PBEsol run on wurtzite boron phosphide(10-10) in P6_3mc, film 11.0 angstroms in thickness finished: specific surface energy = 1.67 J/m²
revPBE run on Mn2CsP2(101) in I4/mmm, film 7.3 angstroms in thickness (remark: doubtful: it includes the strain energy of another functional's geometry) finished: specific surface energy = 0.66 J/m²